Calculated properties

Task: estimate the transition-state theory on rev-vdW-DF2//r2SCAN+rVV10 result for Mo(CO)6 adsorbed on a full inhibitor layer of aniline (bound by aniline → C6H6N* + ½ H2; 2.0 per nm²) on clean W(110) surface (supercell area 1.48 nm², p_gas = 10 Pa) (remark: not checked against measurements; with estimated vibrations).
Answer: common logarithm of the fraction of sites occupied by the intact molecule at equilibrium at 250 °C, disregarding reactions -10.6

Q: What does r2SCAN with semicore states give for a Ga atom (bonded to 5 O at 1.89 to 1.95 Å) in reduced-density amorphous InGaZnO4 (ρ = 5.53 g cm⁻³) (undefected host, quenched structure no. 7) (remark: such values missed their lab check; a learned potential made the glass)?
A: The ⁷¹Ga NMR quadrupolar coupling parameter C_Q is 8.8 MHz.

Task: estimate the r2SCAN + T-matrix and Boltzmann transport result for P substituting for Al in α-aluminum oxide [R-3c] (1×10²⁰ cm⁻³ of defects in the +2 charge state, neglecting phonon-carrier scattering) (remark: this method missed its lab check on dopants that give free carriers; the defect's scattering is probably a little low).
Answer: in-plane (⊥ c) lattice thermal conductivity at 300 K 34.6 W/m-K and lattice contribution to the thermal conductivity in the c direction at 300 K 36.2 W/m-K

Q: What does r2SCAN give for Zr substituting for Si in quartz (silicon dioxide) [P3_221] (charge-state-specific ground-state geometry) (remark: not checked against measurements)?
A: The relaxation volume ΔV_rel of the 0 charge state is 22.0 Å^3, the rate of change of formation energy with (001) in-plane biaxial tensile strain at charge 0 is -92 meV/%, the lowest slope of formation energy vs. tensile strain among defect orientations, uniaxial stress along [100], charge 0 is -68 meV/% and the strain derivative of the defect formation energy for uniaxial stress along [100] (tensile strain positive), charge state 0, maximum over defect orientations is 21 meV/%.

Task: estimate the r2SCAN ΔSCF on r2SCAN+rVV10 geometries result for a surface Hf atom (bonded to 6 O, and to O of the adsorbate; 3.1 Å below the adsorbate-free surface's top heavy atom) beside reacted hexafluoroacetylacetone (enol) (split into C5HF6O2 (on Hf) and H (on O)) on a-HfO2 with OH coverage of 6.7 nm⁻² (surface coverage 0.84 nm⁻²) (remark: its lab check passed, but had no case like this; one small patch, and a learned potential made the glass; other products may be lower; less sure for a transition metal in a compound).
Answer: Hf 4f7/2 binding energy shift relative to the substrate peak 0.65 eV, initial-state term of ΔEB(Hf 4f7/2) relative to the substrate line 0.57 eV and ΔBE_final(Hf 4f7/2) vs. substrate peak 0.08 eV

Task: estimate the B3LYP-D4/C-PCM with no outer waters result for [MgCl(H2O)5]+ in aqueous media (singlet state, octahedral geometry).
Answer: magnesium–chlorine bond length 2.430 angstrom, shortest Mg–OH2 bond length 2.101 angstrom and greatest magnesium–oxygen bond length to an aqua ligand 2.115 angstrom

Task: estimate the TASK result for silicon dangling bond with two Si neighbors and one O neighbor, near the interface of a HfO2/SiO2 bilayer on Si(001) (0.6 Å deep in Si, interface 1, top SiO2/Si(001) interface) (remark: one site in one model; shallow levels aren't counted).
Answer: most stable defect charge state with the Fermi energy at the top of the silicon valence band 1 e and stable charge state at the Si CBM 0.00 e

Q: What does B3LYP-D4/C-PCM give for the intermediate in the aqueous cleavage of the Si-O bond of Si(CH3)2F-OSiH3 (a cluster model of a low-k organosilicate) by OH⁻ (3 further explicit waters, etchant at 1 mol/L, associative path; at this point: adduct)?
A: The Si–O distance to the leaving group is 1.847 angstrom.

Task: estimate the r2SCAN + Boltzmann transport result for P-3m1 Pt2Al3(01-12) roughened by 0.5 monolayer of its own atoms on random lattice sites (sample-averaged (N = 2), 151 Å² surface area per cell) (remark: this method missed its lab check on pure metals).
Answer: degree of diffuse electron scattering, 1 - p (0 when purely specular) 0.832, current-direction-averaged slope of film resistivity versus inverse thickness per surface, thick-film limit 24.04 μΩ cm nm, (ρ_film − ρ0)·t/2 for a thick film with two identical surfaces, j ∥ [2-1-10] 18.22 μΩ cm nm and (ρ_film − ρ0)·t/2 for a thick film with two identical surfaces, j ∥ [01-1-1] 29.88 μΩ cm nm

Q: What does ωB97M-V//ωB97X-D3(BJ) give for the gas-phase dissociative ionization e⁻ + ZnEtPh → ZnEt + Ph⁺ + 2 e⁻ (remark: not checked against measurements)?
A: The Eth (thermochemical, 0 K) is 11.58 eV.

Q: What does scalar-relativistic PBE0 give for a free pair of neutral antimony and rhenium atoms (head-on impact, CM-frame energies, lowest electronic state obtained) (remark: not checked against measurements; lacks spin-orbit coupling, which matters here)?
A: The closest-approach distance at 1 eV is 2.006 angstrom, the closest-approach distance at 3 eV is 1.919 angstrom, the closest-approach distance at 10 eV is 1.756 angstrom, the closest-approach distance at 30 eV is 1.543 angstrom and the closest-approach distance at 100 eV is 1.254 angstrom.

Task: estimate the HSE06 + transition-state theory with r2SCAN prefactors result for missing oxygen atom in amorphous In-Zn oxide with an In-to-Zn atomic ratio of 1:3 (realization no. 1 of the 153-atom cell) (remark: a learned potential made the glass; not checked against measurements).
Answer: log10 of the defect diffusion coefficient in cm²/s for charge state +2 at 100 °C -13.2, log10 of the defect diffusion coefficient in cm²/s for charge state +2 at 200 °C -10.7, log10 of the defect diffusion coefficient in cm²/s for charge state +2 at 300 °C -9.1 and log10 of the defect diffusion coefficient in cm²/s for charge state +2 at 400 °C -8.1

Q: What does PBEsol give for anatase TiO2 co-doped with 1 Gd and 1 Ta on Ti sites per 8 formula units (lowest-energy configuration found, zero stress, space group P1) (remark: not checked against measurements; 4f levels left out)?
A: The calculated E_gap is 2.13 eV.

Task: estimate the ωB97M-V/C-PCM//B3LYP-D4 result for H3PO4 + SiF(OH)(OSiH3)2 → SiF(OH)(OSiH3)(OP(O)(OH)2) + SiH3(OH) in water (1 molar in pure water, molecules treated as undissociated, explicit solvent omitted) (remark: checked against only a few measurements).
Answer: Gibbs free energy of reaction at 25 °C 18.2 kJ mol⁻¹

Task: estimate the HSE06-D3//r2SCAN+rVV10 result for the ClF3/monoclinic ZrO2(-111) adsorption system, bare surface (molecularly adsorbed at 0.75 per nm²) (remark: not checked against measurements; at best metastable, as a reacted form is lower in r2SCAN+rVV10).
Answer: Ead (negative values indicate attraction to the surface) -1.53 eV

Q: What does PBE0-D3(BJ)//ωB97X-D3(BJ) give for GeH3⁻ formation from gaseous Hf(GeH3)Cl3 by electron-induced ion-pair dissociation, leaving HfCl3⁺ (remark: not checked against measurements)?
A: The Eth (thermochemical, 0 K) is 8.80 eV.

Task: estimate the a collision-limit estimate on PBE0-D3(BJ) result for the gas-phase reaction GaCl2(StBu) → GaCl2 + StBu (remark: not checked against measurements).
Answer: upper-bound log10 k(p→∞) at 200 °C, with k in s⁻¹ -15.5, upper-bound log10 k(p→∞) at 300 °C, with k in s⁻¹ -9.4 and upper-bound log10 k(p→∞) at 400 °C, with k in s⁻¹ -5.0

Task: estimate the r2SCAN result for an O atom (bonded to 1 In and 3 Zn at 1.89 to 2.26 Å) in amorphous oxide of In and Zn in the atomic ratio 1:1 (undefected host, quenched structure no. 4) (remark: such values missed their lab check; a learned potential made the glass).
Answer: C_Q (e²qQ/h) of ¹⁷O -2.23 MHz and quadrupole asymmetry parameter η 0.87

Q: What does scalar-relativistic r2SCAN give for an isolated pair of neutral Mg and Hg atoms (lowest electronic state found, relative to the separate atoms) (remark: not checked against measurements)?
A: The interatomic potential at 0.6 Å is 800.4 eV, the interatomic potential at 0.7 Å is 476.4 eV, the interatomic potential at 0.8 Å is 298.2 eV, the interatomic potential at 0.9 Å is 192.3 eV, the interatomic potential at 1 Å is 124.7 eV and the interatomic potential at 1.1 Å is 81.70 eV.

Task: estimate the RPBE on r2SCAN+rVV10 geometries result for the Pt(001)/w-Al0.67Sc0.33N(0001)/Pt(001) capacitor in short circuit (monodomain ferroelectric 8 cation layers thick, fcc Pt strained to be commensurate with it, less abundant cation ordered into zigzag chains, sharp interfaces) (remark: the same calculation in r2SCAN+rVV10 missed its lab check; the electrode is strained by up to 5.8%; includes any change in the interface's bonding).
Answer: electron barrier change ΔΦn upon polarization switching (away from the electrode minus toward it) -0.19 eV

Task: estimate the PBEsol on HSE06 geometries result for interstitial Ge in diamond cubic Si [Fd-3m] (charge +1, spin 1/2, about C3v symmetry, nucleus: Si with 4 Si at 2.34 to 2.49 Å and 1 Ge at 2.46 Å, 2.46 Å from the atom with the most spin, mean of 3 alike) (remark: this charge is never the stable one; probably depends on the cell's size).
Answer: net unpaired spin inside the atomic Voronoi polyhedron 0.030 electrons

Q: What does RPBE + defect scattering theory give for a substitutional Se atom in tantalum metal [Im-3m]?
A: The residual resistivity increase per at.% of defects, dilute limit is 6.68 μΩ cm per at.%.

Task: estimate the CCSD(T)//PBE0-D3(BJ) result for the gas-phase reaction SeH(NEtMe) → SeH + NEtMe (remark: not checked against measurements).
Answer: BDE_298 204.5 kJ mol⁻¹

Task: estimate the HSE06 result for Sc substituting for Ga neighboring a Ga vacancy in hexagonal gallium(III) nitride (total magnetic moment 3 μB for q = 0 and 2 μB for q = -1) (remark: the spin is unsure; such energies were too low in their lab check).
Answer: vertical emission energy for radiative capture of an electron by the defect in charge state 0 1.35 eV, Franck-Condon photoionization energy for electron release from charge -1 2.40 eV, Eem^vert (h⁺ capture, initial q = -1) 0.81 eV and Franck-Condon photoionization energy for hole release from charge 0 1.86 eV